Relaxed structures from a DFT study of interstitial O at the Ga core of the 30° Shockley partial in GaSb (F-43m)

They can include metastable forms and reference structures, such as a clean host or a free molecule. Learned potentials proposed many of the starting structures, and made any amorphous part.

The defect in the dipole's cell (Ga288OSb288, charge +2), relaxed in r2SCAN:
577
Lattice="23.1983 -21.2788 1.0439 21.9976 21.2788 -0.9209 0 0 17.3492" pbc="T T T"
Sb 13.513 10.176 -0.386
Ga 16.033 11.063 -0.265
Ga 31.07 11.068 -0.305
Sb 16.056 13.738 -0.251
Sb 18.604 6.638 -0.197
Sb 26.125 6.627 -0.151
Ga 21.113 7.513 -0.158
Ga 28.615 7.514 -0.198
Sb 21.084 10.169 -0.181
Sb 28.587 10.162 -0.217
Ga 23.59 11.048 -0.17
Ga 18.582 14.604 -0.169
Ga 26.091 14.588 -0.167
Sb 23.703 3.086 -0.064
Ga 18.672 3.984 -0.119
Ga 26.191 3.976 -0.079
Sb 23.59 13.704 -0.142
Sb 26.119 17.243 -0.095
Sb 18.646 17.267 -0.092
Ga 21.171 18.159 -0.054
Sb 21.34 -0.448 0.081
Ga 23.829 0.435 0.068
Ga 16.463 0.451 0.065
Ga 21.495 -3.099 0.201
Sb 14.02 -0.481 0.153
Ga 14.036 -3.143 0.306
Ga 29.047 -3.109 0.296
Sb 31.68 -7.519 0.447
Ga 11.607 -6.824 0.502
Ga 34.199 -6.597 0.55
Sb 11.627 -4.212 0.508
Sb 34.219 -3.908 0.479
Sb 9.077 -7.58 0.641
Ga 6.608 -3.132 0.768
Ga 36.763 -3.035 0.897
Sb 6.65 -0.455 0.926
Ga 4.217 0.482 1.031
Sb 44.544 -0.449 1.131
Ga 42.056 0.468 1.186
Sb 4.57 3.121 1.296
Sb 36.882 -0.383 1.364
Ga 7.126 3.987 1.371
Sb 7.179 6.647 1.479
Ga 37.301 4.098 1.645
Sb 37.353 6.726 1.671
Ga 9.716 7.493 1.695
Sb 12.361 3.044 1.832
Sb 32.333 10.233 1.85
Ga 12.252 11.084 1.757
Sb 34.827 3.243 1.882
Sb 14.81 6.634 1.865
Ga 32.336 7.606 1.852
Sb 17.306 10.183 1.918
Sb 10.366 -0.675 2.002
Ga 14.867 3.974 1.952
Sb 22.372 6.627 2.022
Sb 29.875 6.648 1.965
Ga 17.326 7.52 1.951
Ga 24.872 7.508 2.019
Sb 24.839 10.16 1.997
Ga 27.336 11.041 1.96
Ga 19.822 11.057 1.979
Sb 19.834 13.718 2.004
Sb 27.329 13.691 1.984
Ga 22.345 14.6 2.031
Sb 19.942 3.094 2.075
Sb 27.45 3.092 2.097
Ga 22.442 3.974 2.093
Ga 29.927 3.995 2.053
Sb 22.397 17.259 2.109
Ga 24.905 18.154 2.096
Sb 25.104 -0.456 2.244
Sb 32.495 -0.44 2.208
Ga 27.58 0.441 2.231
Ga 22.773 -17.26 2.333
Sb 17.613 -0.447 2.295
Ga 12.735 0.437 2.264
Ga 20.101 0.446 2.254
Sb 20.261 -18.158 2.371
Sb 22.833 -14.606 2.424
Ga 25.346 -13.723 2.437
Ga 22.827 -6.638 2.446
Sb 22.763 -3.986 2.38
Ga 17.755 -3.099 2.4
Ga 25.263 -3.107 2.392
Ga 17.853 -13.69 2.494
Sb 25.366 -11.066 2.474
Sb 17.853 -11.045 2.521
Ga 20.353 -10.167 2.473
Ga 27.881 -10.192 2.523
Sb 20.326 -7.517 2.459
Sb 27.869 -7.533 2.502
Ga 15.314 -6.654 2.538
Sb 15.273 -4.002 2.484
Sb 30.338 -3.991 2.5
Ga 30.383 -6.652 2.588
Ga 10.335 -3.263 2.614
Ga 32.841 -3.064 2.562
Sb 32.938 -11.106 2.69
Ga 12.847 -10.209 2.668
Sb 12.834 -7.57 2.695
Sb 35.472 -7.514 2.748
Ga 34.786 0.718 2.682
Ga 7.824 -6.715 2.829
Sb 7.839 -4.072 2.883
Ga 38.001 -6.657 2.959
Sb 38.06 -3.991 3.035
Ga 8.109 0.452 2.988
Ga 40.607 -3.125 3.134
Sb 3.034 -0.456 3.19
Ga 0.558 0.464 3.24
Sb 40.873 -0.468 3.353
Ga 38.419 0.425 3.445
Sb 8.433 3.066 3.526
Sb 38.543 3.103 3.729
Ga 10.999 3.88 3.924
Sb 10.994 6.57 3.895
Ga 36.104 7.582 3.86
Ga 33.615 4.187 4.041
Sb 33.587 6.791 4.01
Ga 13.513 7.494 4.007
Sb 13.515 10.173 3.952
Ga 31.085 11.068 4.046
Sb 18.595 6.635 4.14
Ga 28.625 7.526 4.139
Sb 28.593 10.175 4.123
Ga 16.036 11.053 4.077
Sb 16.06 13.72 4.094
Sb 16.151 3.091 4.165
Sb 31.204 3.098 4.195
Ga 18.663 3.978 4.221
Sb 26.135 6.63 4.19
Ga 21.105 7.513 4.179
Sb 21.081 10.171 4.152
Ga 23.588 11.053 4.165
Sb 23.597 13.712 4.19
Ga 18.582 14.594 4.178
Ga 26.102 14.598 4.167
Sb 26.151 17.257 4.237
Sb 23.71 3.09 4.276
Ga 26.198 3.978 4.26
Sb 18.642 17.253 4.259
Ga 21.161 18.152 4.292
Sb 28.801 -0.457 4.433
Sb 21.39 -0.447 4.416
Ga 16.295 0.447 4.433
Ga 23.872 0.441 4.409
Ga 31.265 0.421 4.383
Sb 23.999 -18.158 4.495
Ga 26.524 -17.259 4.514
Ga 21.507 -3.099 4.539
Sb 13.793 -0.475 4.546
Ga 19.025 -17.251 4.558
Sb 19.087 -14.599 4.64
Sb 26.595 -14.604 4.609
Ga 21.589 -13.714 4.602
Sb 21.6 -11.059 4.638
Ga 24.106 -10.179 4.639
Sb 24.085 -7.525 4.623
Ga 19.076 -6.638 4.63
Sb 19.017 -3.987 4.567
Sb 26.537 -3.997 4.581
Ga 14.009 -3.123 4.647
Ga 29.04 -3.103 4.631
Ga 29.12 -13.728 4.679
Sb 29.154 -11.063 4.705
Ga 16.605 -10.17 4.702
Sb 16.582 -7.524 4.692
Ga 26.594 -6.652 4.655
Sb 14.118 -11.069 4.803
Ga 31.679 -10.187 4.83
Sb 31.692 -7.509 4.777
Sb 34.24 -3.887 4.781
Ga 11.544 -6.646 4.851
Ga 34.211 -6.577 4.874
Sb 11.521 -3.978 4.861
Sb 9.068 -7.566 4.988
Ga 6.664 -3.144 5.098
Ga 36.813 -3.089 5.21
Sb 6.906 -0.477 5.2
Ga 34.893 0.707 5.2
Ga 4.405 0.455 5.316
Sb 44.524 -0.458 5.515
Sb 37.189 -0.464 5.623
Ga 42.061 0.464 5.572
Sb 4.593 3.111 5.621
Ga 7.138 3.978 5.688
Sb 7.19 6.642 5.802
Ga 37.345 4.079 5.914
Sb 37.368 6.712 5.994
Ga 9.722 7.493 6.024
Sb 34.884 3.2 6.11
Ga 12.252 11.089 6.091
Sb 12.32 3.024 6.189
Sb 14.797 6.617 6.207
Ga 32.352 7.576 6.216
Sb 32.34 10.212 6.205
Ga 14.846 3.95 6.298
Ga 29.937 3.992 6.339
Sb 29.879 6.645 6.302
Ga 17.317 7.505 6.292
Sb 17.305 10.167 6.258
Sb 24.834 10.162 6.333
Ga 19.821 11.046 6.318
Ga 27.332 11.039 6.3
Sb 19.841 13.705 6.342
Sb 27.319 13.688 6.328
Sb 19.945 3.097 6.411
Sb 27.459 3.09 6.436
Ga 22.443 3.978 6.429
Sb 22.371 6.63 6.357
Ga 24.87 7.51 6.352
Ga 22.352 14.595 6.367
Sb 22.408 17.253 6.44
Ga 24.916 18.158 6.424
Sb 32.76 -0.378 6.464
Sb 17.641 -0.452 6.568
Sb 25.109 -0.454 6.608
Ga 20.119 0.448 6.554
Ga 27.59 0.439 6.597
Sb 20.256 -18.155 6.704
Ga 22.764 -17.253 6.675
Sb 22.765 -3.985 6.722
Ga 17.755 -3.103 6.724
Ga 25.265 -3.106 6.73
Sb 22.832 -14.6 6.762
Ga 17.86 -13.69 6.823
Ga 25.343 -13.712 6.777
Sb 25.37 -11.056 6.81
Ga 20.355 -10.167 6.813
Sb 20.326 -7.516 6.802
Sb 27.884 -7.518 6.836
Ga 22.827 -6.638 6.787
Sb 15.274 -4.008 6.804
Sb 30.374 -3.963 6.823
Ga 12.567 0.421 6.764
Sb 17.857 -11.044 6.86
Ga 27.887 -10.179 6.862
Ga 15.319 -6.659 6.863
Ga 30.402 -6.63 6.916
Ga 32.885 -3.02 6.865
Sb 32.94 -11.106 7.023
Ga 12.846 -10.213 6.97
Sb 12.836 -7.576 6.963
Sb 35.469 -7.508 7.081
Ga 10.303 -3.258 7.139
Ga 7.813 -6.72 7.178
Ga 38.004 -6.673 7.304
Sb 7.813 -4.081 7.259
Sb 38.064 -4.011 7.381
Ga 40.601 -3.123 7.481
Sb 3.109 -0.452 7.463
Ga 0.641 0.464 7.531
Ga 7.93 0.477 7.491
Sb 10.285 -0.666 7.748
Sb 40.825 -0.458 7.731
Ga 38.372 0.505 7.809
Sb 8.391 3.088 7.881
Sb 38.533 3.154 8.065
Sb 10.982 6.577 8.236
Ga 36.113 7.576 8.183
Ga 10.975 3.891 8.273
Ga 33.654 3.997 8.34
Sb 33.638 6.657 8.336
Ga 13.506 7.496 8.344
Sb 13.513 10.174 8.286
Ga 16.039 11.043 8.416
Ga 31.072 11.066 8.377
Sb 16.069 13.708 8.431
Sb 16.168 3.088 8.502
Sb 31.187 3.119 8.522
Sb 18.601 6.64 8.479
Sb 26.125 6.628 8.525
Ga 21.11 7.515 8.517
Ga 28.617 7.512 8.472
Sb 21.081 10.17 8.494
Sb 28.587 10.161 8.458
Ga 23.586 11.05 8.505
Sb 23.587 13.706 8.534
Ga 18.591 14.587 8.512
Ga 26.087 14.591 8.509
Ga 31.447 0.483 8.627
Sb 23.706 3.088 8.612
Ga 18.668 3.987 8.556
Ga 26.197 3.977 8.59
Sb 18.661 17.247 8.588
Sb 26.115 17.246 8.581
Ga 21.184 18.153 8.627
Sb 28.948 -0.448 8.737
Ga 23.832 0.436 8.749
Ga 16.457 0.451 8.74
Sb 24.014 -18.156 8.822
Ga 26.536 -17.259 8.84
Sb 14.015 -0.481 8.827
Sb 21.342 -0.447 8.761
Ga 19.037 -17.248 8.897
Sb 26.602 -14.604 8.937
Ga 21.592 -13.711 8.941
Sb 19.002 -3.983 8.906
Sb 26.554 -3.985 8.914
Ga 21.496 -3.098 8.876
Sb 19.089 -14.595 8.976
Ga 29.129 -13.737 9.009
Sb 21.606 -11.056 8.975
Sb 29.157 -11.07 9.039
Ga 16.595 -10.176 9.038
Ga 24.113 -10.175 8.977
Sb 16.566 -7.526 9.032
Sb 24.097 -7.519 8.959
Ga 19.062 -6.637 8.968
Ga 26.607 -6.642 8.988
Ga 14.034 -3.143 8.981
Ga 29.065 -3.1 8.953
Sb 14.097 -11.057 9.137
Sb 31.69 -7.51 9.112
Sb 34.227 -3.887 9.112
Ga 31.68 -10.19 9.164
Ga 11.605 -6.823 9.179
Ga 34.207 -6.579 9.211
Sb 11.624 -4.211 9.184
Sb 9.075 -7.581 9.321
Ga 6.604 -3.128 9.444
Ga 36.796 -3.11 9.541
Sb 6.644 -0.451 9.604
Ga 4.21 0.484 9.709
Sb 44.621 -0.459 9.826
Sb 37.09 -0.46 9.93
Ga 42.161 0.461 9.859
Sb 4.566 3.123 9.97
Ga 7.123 3.986 10.045
Sb 7.178 6.647 10.152
Ga 37.35 4.08 10.278
Sb 37.37 6.713 10.331
Ga 9.715 7.492 10.368
Ga 12.251 11.082 10.428
Sb 12.358 3.044 10.506
Sb 14.808 6.634 10.539
Ga 32.362 7.559 10.496
Sb 32.343 10.2 10.516
Sb 34.884 3.208 10.554
Ga 14.864 3.975 10.627
Sb 29.885 6.643 10.633
Ga 17.325 7.517 10.632
Sb 17.306 10.177 10.603
Ga 27.334 11.041 10.632
Sb 10.361 -0.673 10.675
Sb 19.939 3.094 10.749
Ga 29.937 3.992 10.696
Sb 22.369 6.628 10.696
Ga 24.868 7.509 10.691
Sb 24.837 10.162 10.671
Ga 19.822 11.052 10.66
Sb 19.837 13.711 10.688
Sb 27.327 13.691 10.658
Ga 22.347 14.596 10.712
Sb 27.461 3.089 10.764
Ga 22.439 3.976 10.764
Sb 22.4 17.254 10.793
Ga 24.907 18.153 10.778
Sb 25.14 -0.452 10.909
Sb 32.599 -0.447 10.9
Ga 12.731 0.437 10.939
Ga 20.094 0.446 10.926
Ga 27.634 0.438 10.873
Sb 20.276 -18.157 11.036
Ga 22.781 -17.256 11.009
Sb 17.608 -0.448 10.969
Sb 22.839 -14.602 11.097
Ga 25.351 -13.72 11.112
Sb 25.37 -11.063 11.147
Ga 20.357 -10.167 11.146
Sb 20.33 -7.516 11.132
Ga 22.832 -6.636 11.118
Sb 22.77 -3.982 11.052
Ga 17.752 -3.1 11.074
Ga 25.273 -3.104 11.06
Ga 34.989 0.618 11.087
Ga 17.866 -13.692 11.162
Sb 17.858 -11.046 11.194
Ga 27.885 -10.189 11.196
Sb 27.875 -7.529 11.173
Ga 15.312 -6.657 11.211
Sb 15.271 -4.005 11.158
Sb 30.349 -3.99 11.162
Ga 32.862 -3.086 11.218
Ga 12.847 -10.216 11.339
Ga 30.391 -6.653 11.254
Ga 10.333 -3.261 11.288
Sb 32.937 -11.107 11.362
Sb 12.833 -7.575 11.37
Sb 35.469 -7.515 11.414
Ga 7.821 -6.711 11.503
Ga 38.006 -6.688 11.635
Sb 7.837 -4.069 11.558
Sb 38.067 -4.024 11.703
Ga 8.105 0.454 11.664
Ga 40.615 -3.146 11.808
Sb 3.048 -0.458 11.884
Ga 0.578 0.461 11.941
Sb 40.959 -0.489 12.019
Ga 38.542 0.442 12.022
Sb 8.432 3.067 12.201
Sb 38.567 3.107 12.395
Ga 36.117 7.566 12.52
Ga 10.999 3.88 12.599
Sb 10.993 6.571 12.57
Sb 13.512 10.174 12.626
Ga 33.604 4.142 12.676
Sb 33.602 6.76 12.678
Ga 13.512 7.494 12.682
Ga 31.088 11.06 12.703
Sb 16.15 3.091 12.839
Sb 18.595 6.632 12.818
Ga 28.625 7.523 12.804
Sb 21.083 10.168 12.831
Sb 28.594 10.172 12.791
Ga 16.033 11.054 12.761
Ga 23.589 11.051 12.842
Sb 16.054 13.725 12.783
Ga 26.104 14.596 12.844
Sb 23.709 3.089 12.944
Sb 31.184 3.115 12.876
Ga 18.663 3.976 12.896
Ga 26.197 3.977 12.923
Sb 26.135 6.629 12.857
Ga 21.105 7.511 12.855
Sb 23.6 13.709 12.869
Ga 18.58 14.589 12.858
Sb 18.638 17.251 12.943
Sb 26.154 17.255 12.915
O 35.39 0.319 12.954
Ga 31.297 0.454 13.018
Ga 21.159 18.149 12.974
Sb 28.832 -0.46 13.098
Sb 21.392 -0.448 13.08
Ga 16.291 0.446 13.107
Ga 23.875 0.44 13.062
Sb 24.004 -18.157 13.171
Ga 19.053 -17.251 13.229
Ga 26.527 -17.259 13.192
Sb 19.017 -3.989 13.24
Ga 21.508 -3.1 13.21
Sb 13.79 -0.476 13.22
Sb 19.094 -14.597 13.313
Sb 26.595 -14.604 13.285
Ga 21.596 -13.712 13.276
Sb 21.603 -11.057 13.312
Ga 24.11 -10.178 13.312
Sb 24.089 -7.522 13.297
Ga 26.6 -6.65 13.327
Ga 19.075 -6.64 13.302
Sb 26.543 -3.993 13.253
Ga 14.008 -3.124 13.321
Ga 29.053 -3.112 13.297
Ga 29.12 -13.73 13.354
Sb 29.151 -11.067 13.38
Ga 16.606 -10.175 13.373
Sb 16.581 -7.528 13.365
Sb 14.118 -11.081 13.473
Ga 31.676 -10.197 13.505
Sb 31.681 -7.52 13.452
Ga 11.544 -6.648 13.522
Sb 11.521 -3.979 13.534
Sb 34.201 -3.921 13.455
Ga 34.203 -6.611 13.552
Sb 9.069 -7.572 13.654
Ga 6.666 -3.143 13.775
Ga 36.751 -3.125 13.831
Sb 6.913 -0.477 13.881
Ga 4.414 0.455 14.002
Sb 37.094 -0.46 14.07
Sb 44.51 -0.46 14.21
Ga 42.041 0.467 14.273
Sb 4.596 3.111 14.299
Ga 7.14 3.979 14.365
Sb 7.19 6.643 14.478
Ga 34.631 0.844 14.596
Ga 37.401 4.091 14.598
Sb 37.373 6.725 14.671
Ga 9.722 7.492 14.7
Ga 12.252 11.084 14.768
Sb 12.322 3.025 14.864
Sb 34.868 3.393 14.881
Sb 14.797 6.617 14.882
Ga 32.346 7.58 14.873
Sb 17.305 10.169 14.937
Sb 32.337 10.215 14.865
Ga 14.847 3.951 14.972
Ga 29.914 4.002 15.031
Sb 22.373 6.627 15.03
Sb 29.873 6.651 14.973
Ga 17.317 7.506 14.97
Ga 24.872 7.507 15.024
Sb 24.838 10.159 15.007
Ga 19.822 11.046 14.995
Ga 27.335 11.036 14.971
Sb 19.841 13.707 15.021
Sb 27.323 13.685 15.002
Ga 22.352 14.594 15.044
Sb 19.946 3.094 15.083
Sb 27.443 3.091 15.104
Ga 22.444 3.975 15.1
Sb 22.409 17.252 15.119
Ga 24.918 18.156 15.1
Sb 17.643 -0.453 15.239
Ga 20.122 0.445 15.222
Ga 27.571 0.44 15.248
Sb 25.095 -0.457 15.264
Sb 32.516 -0.492 15.256
Sb 20.261 -18.153 15.385
Ga 22.773 -17.254 15.353
Sb 22.831 -14.601 15.439
Sb 22.764 -3.986 15.395
Ga 17.755 -3.104 15.397
Ga 25.264 -3.108 15.402
Ga 12.571 0.421 15.44
Ga 17.87 -13.684 15.498
Ga 25.343 -13.715 15.453
Sb 25.366 -11.06 15.486
Sb 17.857 -11.04 15.535
Ga 20.357 -10.166 15.487
Ga 27.883 -10.189 15.538
Sb 20.326 -7.515 15.476
Sb 27.872 -7.529 15.513
Ga 15.319 -6.66 15.536
Ga 22.827 -6.639 15.46
Sb 15.275 -4.008 15.477
Sb 30.344 -3.991 15.508
Ga 12.846 -10.217 15.639
Sb 12.836 -7.579 15.633
Ga 30.39 -6.656 15.597
Ga 32.876 -3.135 15.588
Sb 32.939 -11.106 15.7
Sb 35.461 -7.512 15.762
Ga 7.816 -6.723 15.846
Ga 10.306 -3.258 15.813
Sb 7.816 -4.085 15.931
Ga 37.979 -6.631 15.972
Sb 38.019 -3.942 16.059
Ga 40.57 -3.118 16.147
Sb 3.102 -0.453 16.144
Ga 0.63 0.462 16.218
Ga 7.939 0.478 16.168
Sb 10.291 -0.667 16.425
Sb 40.665 -0.444 16.367
Ga 38.178 0.571 16.582
Sb 8.395 3.089 16.558
Sb 38.524 3.188 16.79
Ga 10.978 3.893 16.948
Sb 10.984 6.579 16.912
Ga 36.107 7.585 16.869
Sb 33.604 6.738 17.031
Ga 13.508 7.497 17.02
Ga 33.584 4.106 17.101
Sb 16.17 3.087 17.176
Sb 31.152 3.13 17.208
Sb 28.834 -0.459 17.425
Ga 31.287 0.489 17.387
Sb 24.016 -18.158 17.501
Ga 26.538 -17.261 17.518
Ga 19.048 -17.241 17.574
Sb 26.601 -14.606 17.613
Ga 21.59 -13.71 17.617
Sb 24.09 -7.523 17.635
Ga 19.062 -6.636 17.643
Sb 19.002 -3.983 17.579
Sb 26.54 -3.993 17.592
Sb 19.084 -14.59 17.657
Ga 29.128 -13.74 17.686
Sb 21.603 -11.057 17.651
Sb 29.153 -11.074 17.716
Ga 16.595 -10.173 17.714
Ga 24.109 -10.178 17.653
Sb 16.566 -7.524 17.706
Ga 26.599 -6.649 17.666
Sb 14.095 -11.049 17.811
Ga 31.676 -10.197 17.843
